Calculated properties

When the band of the O-H stretch of hydrogen-bonded OH bonded to Hf and Si (one mode per cell) at the reacting site before the step O-HfCl3* + H → O-HfCl2* + HCl (earlier: HfCl4 binds at O-H and loses Cl as HCl) on OH-terminated α-cristobalite SiO2(101) with 4.9 single Si-OH groups per nm² (cell area 1.6 nm²) is calculated with r2SCAN+rVV10 (remark: such values missed their lab check in r2SCAN+rVV10), the ν̃_harm is 3537 1/cm and the harmonic wavenumber ν̃ of the deuterated analogue (D instead of H) is 2576 1/cm.